harmonic transition-state theory on r²SCAN+rVV10//rev-vdW-DF2 gives the surface reaction SiF$_{4}$_ads → SiF$_{3}$_ads + F_ads on single-crystal Mo(111) (remark: the same calculation in rev-vdW-DF2 missed its lab check on barriers; DFT didn't follow the whole path) a log10 k$_{fwd}$ (s⁻¹) at 200 °C of 11.7, a log10 k$_{fwd}$ (s⁻¹) at 300 °C of 11.8, a log10 k$_{fwd}$ (s⁻¹) at 400 °C of 11.9, a log10 k$_{b}$ (s⁻¹ per site, unit coverages) at 300 °C of -2.7 and a base-10 logarithm of the reactive sticking coefficient at 300 °C of 0.0.

ωB97M-V//PBE0-D3(BJ) gives the gas-phase reaction SiMe2Cl2 + H2O → SiMeCl2(OH) + CH4 (remark: not checked against measurements; the barrier from the reactants' complex may be much higher) an apparent enthalpy barrier of the single step at 298 K, relative to infinitely separated reactants of 185.6 kJ mol⁻¹, a single-step Gibbs energy of the transition state relative to separated reactants at 298 K and 1 bar of 230 kJ mol⁻¹, a single-step Gibbs energy of the transition state relative to separated reactants at 500 K and 1 bar of 262 kJ mol⁻¹ and a single-step Gibbs energy of the transition state relative to separated reactants at 700 K and 1 bar of 294 kJ mol⁻¹.

harmonic transition-state theory on RPBE//rev-vdW-DF2 predicts that the reaction HfHNCl* → HfHN* + Cl* on Hf/N-terminated HfN(100) (remark: the program warned about an electronic state) has a log10 k$_{fwd}$ (s⁻¹) at 200 °C of 4.1, a log10 k$_{fwd}$ (s⁻¹) at 300 °C of 5.6, a log10 k$_{fwd}$ (s⁻¹) at 400 °C of 6.7 and a log10 k$_{b}$ (s⁻¹ per site, unit coverages) at 300 °C of 8.6.

HSE06 on r²SCAN geometries predicts that an O vacancy holding one H (charge 0; with one electron trapped on metals) in a-In–Ga–Zn–O with cation ratio In:Ga:Zn = 1:4:1 (remark: not checked against measurements; a learned potential made the glass; such forms are almost never the stable ones; some sites may ionize in a larger cell; some sites aren't minima in HSE06) has an average overall EPR linewidth (standard deviation) from In, Ga and H hyperfine interactions for 8 sites of 175.5 mT, a total In, Ga and H hyperfine broadening of the ESR signal (1σ), lowest of 8 sites of 72.7 mT, a greatest overall electron spin resonance rms line width due to In, Ga and H hyperfine structure among 8 sites of 540.8 mT and a 1σ scatter over 8 sites in the square root of the second central moment of the full ESR spectrum from In, Ga and H hyperfine splittings of 152.6 mT.

r²SCAN on HSE06 geometries gives the O-In pair (O$_\text{i}$–In$_\text{Si}$) in diamond cubic silicon (space group Fd$\bar{3}$m) (charge 0, spin 1/2, about Cs symmetry, nucleus: Si with 1 O at 1.62 Å, 2 Si at 2.30 Å and 1 In at 2.65 Å, with the most spin) a spin density integrated over the atom's Voronoi cell of 0.260 electrons.

scalar-relativistic Hartree-Fock gives an isolated pair of neutral Ne and Sc atoms (lowest electronic state found, spin-unrestricted) (remark: unlike r2SCAN's) a net unpaired electron count at an internuclear distance of 0.9 Å of 3.

DD-PBE0 gives missing oxygen atom in amorphous In-Zn oxide with an In-to-Zn atomic ratio of 1:5 (150-atom sample no. 1, Fermi level at the conduction band minimum, against ½O2) (remark: a learned potential made the glass; not checked against measurements) a formation energy at the most stable site in charge state 0 of 2.18 eV.

RPBE ΔSCF on r²SCAN+rVV10 geometries predicts that a Cl atom (in Cl2Si; bonded to Si) of reacted SiCl4 (split into Cl2Si (on O and Ru) and 2 × Cl (on Ru)) on Ru(0001), with a quarter layer of O in hcp hollows (2×2) (coverage 0.99 per nm²) (remark: not checked against measurements; other products may be lower) has a Cl 2p3/2 binding energy shift relative to Cl bonded to Si in gas-phase SiCl$_{4}$ (work function of the adsorbate-free surface added) of -2.62 eV.

r²SCAN+rVV10 predicts that antipolar orthorhombic (Pbca) ZrO2 with Y on 6.25% of the cation sites and compensating vacancies on 1.56% of the O sites (clamped to the polar phase's (111) plane at +3% biaxial strain, in its own lowest orientation, one quasi-random Zr30Y2O63 cell) has a cell volume per cation of 35.18 Å^3 and a half the trace of the in-plane stress tensor (tensile positive) of 9.2 GPa.

optB88-vdW//rev-vdW-DF2 gives the reaction Ni(CH2CHCH2)(Cp)* → Ni(Cp)* + CH2CHCH2* on Al/Ni-terminated NiAl(110) precovered with 2.1 CH2CHCH2 per nm² (0.94 nm² cell) (remark: the same calculation in rev-vdW-DF2 missed its lab check on clean surfaces' barriers; DFT didn't follow the whole path; the clean surface's value is doubtful) a ΔΔE_TS (covered − clean, each vs. gas phase) of -0.51 eV.

GGA-PBEsol predicts that Ag$_{2}$GeLi (space group Fm$\bar{3}$m) (r2SCAN structure) has a ballistic conductance per unit area across the (001) plane of 0.622 ×10¹⁵ S/m², a ballistic conductance per unit area across the (110) plane of 0.621 ×10¹⁵ S/m² and a ballistic conductance per unit area across the (111) plane of 0.626 ×10¹⁵ S/m².

CCSD(T)//ωB97X-D3(BJ) gives the gas-phase addition WOF4 + SiH4 → WH(SiH3O)F4 (remark: not checked against measurements) a ΔH of reaction at 298 K of 26.9 kJ mol⁻¹.

CCSD(T)-corrected RPA+rSE//r²SCAN+rVV10 predicts that AlMe3 adsorbed on β-Si3N4(0001) with 6.0 Cl and 6.0 NH per nm² (coverage 0.67 per nm², intact) (remark: not checked against measurements; counts from the monomer, though the vapour can be largely dimers; at best metastable, as a reacted form is lower in r2SCAN+rVV10) has an adsorption energy, negative when adsorption is favourable of -0.36 eV.

r²SCAN-D4/SMD//B3LYP-D4 gives wet-chemical Si-H bond oxidation by aqueous H$_{2}$SO$_{5}$ in a SiH(SiH$_{3}$)$_{2}$-H cluster representing silicon (3 further explicit waters, etchant at 1 mol/L, its parts already together, one-step oxidation) (remark: this method missed its lab check) a ΔG of the reactant complex vs. separated reactants (25 °C) of 34.2 kJ mol⁻¹, a Gibbs energy of the transition state relative to the separated reactants (Si-O forms, H-O forms, Si-H breaks, O-O breaks and H transfer, 25 °C) of 80.5 kJ/mol and a G(product complex) − G(separated reactants) at 25 °C of -385.9 kJ mol⁻¹.

LAK on r²SCAN geometries predicts that a Ga atom (with a share of the trapped electrons; neighbours O at 1.86, 1.88 and 1.90 Å; nearest metal In at 2.64 Å; 2.19 Å from the defect) at an O vacancy holding one H (charge -1; as H on metal; the missing O was bonded to 2 Ga and 1 Zn; nearest metals Ga at 2.0 Å, Ga at 2.2 Å, In at 2.6 Å, Zn at 2.6 Å and Ga at 3.3 Å) in amorphous InGaZnO$_{4}$ with a low mass density of 5.24 g cm⁻³ (remark: such values missed their lab check; a learned potential made the glass; it may ionize in a larger cell; metals trap two of the electrons, and in HSE06 such forms are almost never as stable as charge +1) has a ⁷¹Ga NMR quadrupolar coupling parameter C_Q of 22.5 MHz and a quadrupole asymmetry parameter η of 0.68.

PBE0-D3(BJ)/SMD//B3LYP-D4 gives the aqueous cleavage of the Si-O bond of Si(OSi(OH)3)(OH)2-OSi(OH)3 (a cluster model of SiO2) by HF with H3O⁺ (3 further explicit waters, etchant at 1 mol/L, its parts already together, associative path) (remark: this method missed its lab check; the change with temperature is unreliable) a log10(k$_{Eyring}$/s⁻¹) per bond at 80 °C with 1 mol/L pre-associated etchant of 3.0.

HSE06 + Boltzmann transport with a constant mean free path predicts that hexagonal Ni$_{3}$Sn (r2SCAN structure) (remark: not checked against measurements) has an orbital MR (B ⊥ I, Bλ = 100 T nm, three-axis average) of 1.3 %, an orbital MR (B ⊥ I, Bλ = 1000 T nm, three-axis average) of 32 %, an orbital contribution to the longitudinal magnetoresistance at Bλ = 100 T nm, averaged over x, y and z of 0.78 % and an orbital contribution to the longitudinal magnetoresistance at Bλ = 1000 T nm, averaged over x, y and z of 15 %.

PBE0-D3(BJ) gives the gas-phase reaction TiPhCl3 → TiCl3 + Ph an initial-state Ti-C bond length for the ligand that is lost of 2.015 Å, a Wiberg-Mayer bond order to the leaving group (total) of 0.91, a k$_{rel}$ (relaxed force constant) of the bond undergoing dissociation of 229 N/m, a net charge on the dissociating ligand in the undissociated reactant from Bader analysis of -0.33 e and an unrelaxed electronic dissociation energy of 287 kJ mol⁻¹.

LDA gives anatase (TiO$_{2}$)_16 containing 1 substitutional Si at Ti positions (stress-free, space group P-4m2, the ideal anatase cell's axes a ≤ b, single domain at 0 K and fixed strain) (remark: the same calculation in r2SCAN+rVV10 missed its lab check) a mean zero-frequency dielectric permittivity ε(0) of 39.0, a static ε$_{r}$ (E ∥ a) of 45.8, a static dielectric tensor component ε$_{bb}$ of 45.8 and an ε$_{c}$(0) of 25.4.

HSE06 predicts that chlorine interstitial defect in a-In-Ga-O, In/Ga = 1/5 (mean over 4 sites with 1 In + 1 Ga around the defect's anion, Fermi level at the conduction band minimum, against ½Cl2) (remark: a learned potential made the glass; not checked against measurements) has an energy required to form the defect in charge state -1 of -0.57 eV.

r²SCAN predicts that β-yttrium trialuminide (space group R$\bar{3}$m) (r2SCAN structure) has a (ρ₀λ)_a, constant mean free path of 19.8 ×10⁻¹⁶ Ω m², a product of bulk resistivity and electron mean free path for current along c, with constant mean free path of 17.9 ×10⁻¹⁶ Ω m² and a resistivity times electron mean free path (same λ for all states, from the directional mean of the conductivity) of 19.1 ×10⁻¹⁶ Ω m².

HSE06 gives the F-As pair (F$_\text{O}$–As$_\text{Ge}$) in rutile germanium oxide (space group P4$_{2}$/mnm) (in its lowest form at each charge) (remark: the pair may not be bound; its two charges lie on unlike sites or axes; not checked against measurements) an ε(2+/0) − E$_{v}$ of 2.76 eV, a pressure dependence of the (+2/0) level above E$_{V}$, d(E$_{T}$ − E$_{V}$)/dP of 25 meV/GPa and a pressure dependence of the (+2/0) level depth below E$_{C}$, d(E$_{C}$ − E$_{T}$)/dP of 28 meV/GPa.

r²SCAN+rVV10 gives m-phase Hf$_{0.5}$Zr$_{0.5}$O$_{2}$ (P21/c) containing gallium at 6.25% and tantalum at 6.25% of all cations (stress-free, one quasi-random Hf14Zr14Ga2Ta2O64 cell) a mean q$_{B}$(Ga) of 2.02 e, a mean q$_{B}$(Hf) of 2.72 e, a mean q$_{B}$(Zr) of 2.68 e, a mean q$_{B}$(Ta) of 3.04 e and a mean q$_{B}$(O) of -1.34 e.

transition-state theory with Eckart tunneling on r²SCAN-D4//ωB97X-D3(BJ) predicts that the CoH(tmeda)Cl + SiH$_{3}$SiH$_{2}$Cl product channel of the gas-phase Co(tmeda)Cl$_{2}$ + Si$_{2}$H$_{6}$ reaction (tmeda: tetramethylethylenediamine) (remark: not checked against measurements) has a log₁₀ of the rate coefficient in cm³ molecule⁻¹ s⁻¹ at 100 °C in the high-pressure limit of -28.1, a log₁₀ of the rate coefficient in cm³ molecule⁻¹ s⁻¹ at 200 °C in the high-pressure limit of -25.4, a log₁₀ of the rate coefficient in cm³ molecule⁻¹ s⁻¹ at 300 °C in the high-pressure limit of -23.6 and a log₁₀ of the rate coefficient in cm³ molecule⁻¹ s⁻¹ at 400 °C in the high-pressure limit of -22.3.

PBE0-D3(BJ)//ωB97X-D3(BJ) predicts that electron-attachment-induced ligand dissociation of gaseous GaH$_{3}$(py) into GaH$_{3}$⁻ and py (py: pyridine) (remark: not checked against measurements) has a 0 K thermochemical threshold energy of 0.60 eV.

LAK on r²SCAN geometries predicts that a Ga atom (neighbours O at 1.84, 1.86 and 1.91 Å; H at 1.61 Å; nearest metal Ga at 2.86 Å; 1.55 Å from the defect) at an O vacancy holding one H (charge 0; as H on metal; the missing O was bonded to 2 Ga and 1 Zn; nearest metals Ga at 1.6 Å, Ga at 2.0 Å, Zn at 2.2 Å, Ga at 3.3 Å and Ga at 3.5 Å) in amorphous Ga-Zn oxide (Ga:Zn = 1:1) (remark: a learned potential made the glass; it may ionize in a larger cell; this form is never the stable one in HSE06) has a s-projected atomic spin population (PAW sphere) of -0.007 electrons, a p-orbital spin population in the atom's PAW sphere of -0.003 electrons and a d spin density integrated over the atom's PAW sphere of 0.013 electrons.

HSE06 + Boltzmann transport with a constant relaxation time gives C40 niobium digermanide (r2SCAN structure) (remark: the same calculation in r2SCAN missed its lab check on Hall coefficients for a constant mean free path) a low-field Hall coefficient R$_{0}$ for H ∥ a at T = 295 K of 1.33 ×10⁻¹⁰ m³/C, an initial slope dρ_H/dB of the ordinary Hall resistivity at 295 K for B ∥ c (negative if electron-like) of 1.33 ×10⁻¹⁰ m³/C and a direction-averaged ordinary low-field Hall coefficient R$_{H}$ at 295 K (negative for electrons) of 1.33 ×10⁻¹⁰ m³/C.

RPBE on rescaled r²SCAN geometries gives interstitial B (B$_\text{i}$) diffusion in tungsten disilicide (space group I4/mmm) (remark: not checked against measurements) a classical energy barrier to three-dimensional migration (no ZPE) of 2.05 eV and a 3D diffusion barrier with r2SCAN zero-point correction of 2.03 eV.

HSE06 gives a Zr-on-Al substitution (Zr$_\text{Al}$) in Al$_{3}$N$_{4}$Y (space group Cm) (an ordered alloy, on the 2a site with 4 N neighbours at a mean 1.95 Å) (remark: less sure for a partly filled d or f shell; the host's gap may be too narrow; this method missed its lab check) an ε(1+/0) − E$_{v}$ of 3.55 eV and an E$_{c}$ − ε(1+/0) of 0.19 eV.

RPBE gives a lone Rh adatom on a double pseudomorphic Ru layer supported on Rh(111) (remark: not checked against measurements; the added element's arrangement is assumed) a hopping diffusion barrier E$_{hop}$ along the lowest-barrier direction of 0.426 eV.

RPBE//rev-vdW-DF2 gives Co(CO)$_{3}$(NO) adsorbed on Si-terminated CoSi$_{2}$(111) with 16.1 × 10¹⁴ atoms/cm² of predeposited Si (1.12 nm² cell) (remark: the same calculation in rev-vdW-DF2 missed its lab check on clean surfaces; it binds differently on the clean surface) an adsorption energy relative to that on the clean surface (positive = destabilized) of 0.37 eV.

B2GP-PLYP-D3(BJ)//ωB97X-D3(BJ) predicts that the gas-phase dissociative electron attachment e⁻ + GeH2(OH) → GeH(OH) + H⁻ (remark: not checked against measurements) has a 0 K thermochemical threshold energy of 1.24 eV.